Calculated properties

V-Mo compound VMo$_{2}$ (P2$_{1}$/m), (001) facet, 14.9 Å film / HISS / work function 4.08 eV